At the HSE level, the (11-20) surface of RuTlTeO6 (P312) (5.3 Å film) (remark: doubtful) shows a calculated bandgap energy of 0.93 eV.
At the HSE level, a Pb$_\text{Si}$[0] center (site 4 of 5) in PbSi$_{5}$Ge$_{6}$ (P3m1, no. 156) (36-atom cell, from the pure elements) (remark: doubtful: it includes the strain energy of another functional's geometry) shows a formation energy E$_{f}$ of 0.77 eV.
At the HSE level, a (100) slab of HfSi$_{2}$C$_{3}$ (Imm2, no. 44) (6.4 Å film) shows a ⟨d$_{NN}$⟩ of 1.878 Å, a separation of the film's two opposite outermost atomic planes of 5.258 Å and a min. internuclear distance of 1.801 Å.
At the LDA level, a (100) slab of Zn$_{2}$SrGe$_{2}$ (P4/nmm, no. 129) (6.5 Å film) shows an E$_{vac}$ − E$_{F}$ of 4.19 eV.
At the GGA-PBEsol level, Cu$_{4}$Hf$_{3}$Si$_{2}$ (P$\bar{6}$2m, no. 189) shows an average volume per atom of 14.7 Å^3/atom.
According to rev-vdW-DF2, the (110) surface of ZnAl (P4/mmm) (11.9 Å film) (remark: doubtful: it includes the strain energy of another functional's geometry) has a surface energy of 0.98 J/m2.
At the r²SCAN level, Ga$_{2}$Cu$_{2}$InMg$_{7}$ (I222, no. 23) (close pair) shows a N(E) within ~0.4 eV of E$_{F}$ of 0.346 states/eV per atom.
At the r²SCAN level, In$_{2}$Cu$_{5}$Ni (P4/mmm, no. 123) shows a N(E) within ~0.4 eV of E$_{F}$ of 0.373 states/eV per atom.
According to r²SCAN, a Vac$_\text{Te}$[0] center (next to 3 Mg and 1 Zn) in Zn$_{2}$CdMgTe$_{4}$ (R3m, no. 160) (32-atom cell) has a calculated widest DOS gap near the Fermi level E$_{F}$ of 1.089 eV and a calculated energy gap between occupied and unoccupied states of 1.089 eV.
At the HSE level, a (010) slab of BiCuO$_{2}$ (C2/m, no. 12) (3.6 Å film) shows a ⟨d$_{NN}$⟩ of 1.871 Å, a separation of the film's two opposite outermost atomic planes of 1.327 Å and a min. internuclear distance of 1.799 Å.
According to SCAN+rVV10, a (100) slab of RbFr$_{4}$Br$_{5}$ (Immm, no. 71) (10.2 Å film) has an E$_{vac}$ − E$_{VBM}$ of 5.55 eV.
According to r2SCAN-L, a neutral Au vacancy in Sc5Rh2Au (Fmmm) (32-atom cell, from the pure elements) (remark: doubtful: it includes the strain energy of another functional's geometry) has a formation energy E$_{f}$ of 2.73 eV.